{"compound": "NaCl-type NpN", "method": "DFT-PBEsol", "remark": "doubtful", "C12 [GPa]": 103.8}
{"compound": "AgTlMnTe2", "space_group": "F222", "system": "at 1 GPa", "method": "MACE-MPA-0 (machine-learned potential)", "cell volume per atom [Å³/atom]": 28.3}